DFT results

* BaSiN2(001) (Cmce), 11.3 Å film: DFT-PBEsol ionization potential (IP) 3.32 eV
* CdZnF4 (Cmmm), (010) surface, 14.0 Å film: DFT-PBE ionization potential (IP) 8.02 eV
* Li2Zn2AsP (P-4m2): DFT-r2SCAN highest Γ-point phonon frequency of the simulation cell 403.0 cm⁻¹, ΔH_mix relative to LiZnP (F-43m) and LiZnAs (F-43m) 4.713 meV/atom
* HfTiO4 (I-4m2), (100) surface, 5.8 Å film: MACE-MPA-0 (machine-learned potential) surface energy γ 0.76 J/m²
* Ge6Si (C2/m): DFT (LDA) computed electronic gap between occupied and empty levels 0.000 eV
* Ba2CaIrO6 (Fm-3m), Pd substituting for Ir, 1 in 4: DFT-PBE (remark: not the ground state) electron spin polarization in an energy window around E_F 25.71 %
* LiInO2(100) (I4_1/amd), 10.8 Å film: HSE06@PBE ionization potential (IP) 6.60 eV
* TiVCo2Si2 (Pmn2_1): MACE-MPA-0 (machine-learned potential) lowest zone-center optical phonon frequency (negative if imaginary) 120.3 cm⁻¹
* ilmenite-type MgSnO3 (R-3): DFT-r2SCAN computed width of the largest electronic gap close to E_F 3.538 eV, computed electronic gap between occupied and empty levels 3.538 eV [measured: MgSnO3 (phase not stated): optical gap 3.38 eV (film, direct allowed, spray-deposited from 1:1 Mg:Sn solution, annealed at 500 C, Tauc plot)]
* Pt2SSe3 (P2/m): MS2 mean density of states in a window of roughly ±0.4 eV centred on E_F 0.177 states/eV per atom
* Sn4SiGe5 (R3m): DFT-PBEsol E_f 0.10 eV/atom
* zinc-blende SnC(110), 5.3 Å film, hydrogen-capped: PBE0@PBE electron affinity 1.76 eV
* ScGaN2 (R-3m), substitutional oxygen impurity at the nitrogen site (O_N), 1 in 14: MACE-MPA-0 (machine-learned potential) substitutional energy -2.63 eV
* Na4BrCl3 (Pm-3m): DFT-PBEsol ε_∞ (isotropic average) 2.659, long-wavelength refractive index n_∞ averaged over polarisation directions 1.631, refractive index difference n_e − n_o 0.000
* LuYO3 (C2/m): DFT-r2SCAN computed band gap 4.74 eV
* In2Al2BAs5(010) (Cm), 7.9 Å film: PBEsol+D3(BJ) ionization potential (IP) 5.18 eV
* TiVGeSi3 (C2): DFT-PBEsol atomic volume 13.5 Å³ per atom
* Hf2Zr3NbN6 (P2/m), substitutional oxygen impurity at the nitrogen site (O_N) (next to 1 Hf, 1 Nb and 4 Zr), 1 in 12: DFT-PBEsol lattice parameter a 5.539 Å, cell parameter along the b axis 3.190 Å, unit-cell parameter c 7.773 Å, average distance from the dopant site to its 6 nearest neighbors 2.315 Å, change in average atomic volume 0.090 %
* SnSi7 (P3m1), neutral missing silicon atom (V_Si) (site 7 of 7), 32-atom cell: GFN1-xTB (tight binding) mean density of states in a window of roughly ±0.4 eV centred on E_F 0.235 states/eV per atom
* Al2CS (R3m), substitutional nitrogen impurity at the carbon site (N_C), 1 in 7: PET-MAD-S 1.6+D3(BJ) (machine-learned potential) substitutional energy -2.32 eV
* Bi3Sb3Se4S2 (P3m1), neutral Sb-on-Se antisite (site 2 of 4), 36-atom cell, from the pure elements: r²SCAN+D3(BJ) ΔE_f 1.18 eV
* CsRbF2 (R-3m): HSE06@PBE computed minimum vertical band gap 7.594 eV
* Ga6PAs5(010) (Cm), 18.2 Å film: DFT-PBE avg. NN distance r_NN 2.439 Å, slab thickness between the outermost nuclei 16.66 Å, closest atom–atom distance 2.370 Å
* BiInSe3 (R3m): PET-OMAD-S+D3(BJ) (machine-learned potential) atomic volume 24.9 Å³ per atom
* NaLiTaNbO6 (R3): DFT-PBEsol computed width of the largest electronic gap close to E_F 3.248 eV, computed electronic gap between occupied and empty levels 3.248 eV
* rock-salt ScN(110), 7.9 Å film: DFT (LDA) mean density of states in a window of roughly ±0.2 eV centred on E_F 0.139 states/eV per atom
* B2 IrAl (Pm-3m): DFT-PBEsol direction-averaged Drude plasma frequency 4.392 eV, directionally averaged resistivity–mean free path product 22.95 10⁻¹⁶ Ω m²
* MoSeTe (Cm): r²SCAN+rVV10 (remark: doubtful) effective mass of electrons 0.61 m_0
* L12 Fe3Ga: r²SCAN+rVV10 net magnetization 1.80 Bohr magnetons per atom
* ZrTaC2(110) (P4/mmm), 4.6 Å film: MACE-MPA-0 (machine-learned potential) surface energy γ 2.02 J/m²
* Ge11C (P3m1), neutral Ge vacancy (site 6 of 11), 36-atom cell: GFN1-xTB (tight binding) mean density of states in a window of roughly ±0.4 eV centred on E_F 0.280 states/eV per atom
* AlBN2, sheet: revPBE electron affinity 1.57 eV